Compound, Symmetry, System, Theory, Result
Sc2Mo3O12, "P-421m, tetragonal", Tc replacing Mo, the study of a defect in HSE06 (with r²SCAN's lattice and size correction), dopant donor level below the CBM (HSE06) 1.40 eV; defect acceptor ionization energy EA − EV calculated with HSE06 4.00 eV; HSE06 energy separation between the deepest defect level and the nearest band edge 1.40 eV
(010)-oriented Ba2Ca3C3P2 surface, "Pnma, orthorhombic", -, RPBE, E_ads(N) from RPBE 0.62 eV
NaSnOF3, Pnma, -, HSE06 hybrid DFT, theoretical Eg 5.0 eV
Y2Ge3Cl, "Cmcm, orthorhombic", -, r²SCAN+rVV10, density 5.65 g/cm³; ΔE vs. competing phases 47 meV/atom; cohesive energy 4.85 eV/atom; N(EF) 0.22 per eV per atom
Na2Li9Ti19WB48, P6mm, -, r2SCAN meta-GGA, density 3.57 g/cm³; ΔE vs. competing phases 2 meV/atom; cohesive energy 6.06 eV/atom; N(EF) 0.13 per eV per atom
Ca16CeSi7O32, "Pm, monoclinic", -, PBE0, theoretical Eg 5.0 eV
MnRh2ZnSb, I4/mmm, (001) surface, RPBE, E_ads(O) from RPBE 1.03 eV; *CO adsorption energy ΔE from RPBE -0.69 eV; E_ads(O) − E_ads(CO) (RPBE) 1.72 eV
IrOs2O6, "P42/mnm, tetragonal", species: H2, r2SCAN meta-GGA, energy released on H2 uptake 1.60 eV per molecule; first-step H2 uptake by mass 0.68 %
Nb11VB12, "Pm, monoclinic", -, r2SCAN meta-GGA, density 7.39 g/cm³; ΔE vs. competing phases 24 meV/atom; cohesive energy 7.05 eV/atom; N(EF) 0.20 per eV per atom
Ti3Si2N6, "R-3m, rhombohedral", no spin, r2SCAN meta-GGA, density 4.24 g/cm³; cohesive energy 6.27 eV/atom; N(EF) 0.23 per eV per atom
W2Co3Si, P63/mmc, -, r2SCAN meta-GGA, rms Fermi velocity 2.13 10⁵ m/s; plasma frequency ωp along a 2.66 eV; b-axis plasma frequency 2.66 eV; plasma frequency along the c axis 3.32 eV
Sr3Ir2O9, "R-3c, rhombohedral", -, "harmonic phonons (r²SCAN, with PBEsol+U's Born charges)", "lowest zone-centre optical mode frequency calculated with r2SCAN (negative if imaginary) -63 1/cm; highest zone-centre mode frequency from r²SCAN, neglecting LO–TO splitting 775 1/cm; lowest r2SCAN vibrational frequency among modes that double the unit cell (negative for an imaginary mode) -14 1/cm; frequency of the most unstable phonon mode from r2SCAN (negative, or 0 if all modes are stable) -63 1/cm; r²SCAN maximum phonon frequency ω_max 777 1/cm"